When W4Mo [Fmmm] is calculated with GGA-PBEsol, the lowest zone-center optical phonon frequency (negative if imaginary) is 79.16 cm-1.

We ran PET-OMAD-S+D3(BJ) (machine-learned potential) on Br1 Cd4 Cl7 [Pm, monoclinic] and found that its bulk modulus B is 25 GPa.

We ran HSE on Cd1 Y1 Zn1 Zr1 [I4/mmm, tetragonal] and found that its volume per atom is 22.3 Å³/atom.

We ran optB86b-vdW on Bi1 S2 Te1 [C2, monoclinic] and found that its electron band mass is 0.33 m₀.

We ran optB86b-vdW+SOC on Fe1 Pd7 [Fm3̄m, cubic] and found that its net magnetic moment μ is 0.69 μ_B/atom.

When Ba1 Ni2 P2 [I4/mmm, tetragonal] is calculated with optPBE-vdW, the average DOS within approximately ±0.2 eV of the Fermi level is 0.752 states/eV per atom.

We ran MACE-MPA-0 (machine-learned potential) on Ba3ZnO [Pm-3m] and found that its ΔHf is -1.05 eV/atom.

When cubic lanthanum ferrite is calculated with MS-PBEl, the net magnetic moment μ is 0.71 μ_B/atom. Experiment gives LaFeO3 (orthorhombic perovskite, Pnma) a saturation moment per atom of 0.0088 μB (single crystal, in a saturating field, weak ferromagnetic moment of canted antiferromagnet, bulk).

We ran r²SCAN on Ba2 N1 Sb1 Zn1 [P4/mmm, tetragonal] (remark: doubtful) and found that its average DOS within approximately ±0.2 eV of the Fermi level is 0.574 states/eV per atom.

When Ni1 Ta3 [Pm3̄n, cubic] is calculated with GGA-PBEsol, the electron-phonon resistivity at 300 K is 65.7 uOhm cm.

When Co2 P2 Ti1 [P3̄m1, trigonal] is calculated with HSE (remark: without LO-TO splitting), the highest-frequency Γ mode without LO–TO splitting is 431 cm-1.

When SrMgAu2Si2 [P-3m1] is calculated with SevenNet-0 (machine-learned potential), the C44 is 16.13 GPa, the Poisson's ratio (Voigt–Reuss–Hill average) is 0.393, the longitudinal sound speed in the polycrystalline material is 3.580 km s⁻¹, the transverse acoustic velocity vT in polycrystalline form is 1.503 km s⁻¹ and the θD^el is 183.4 K.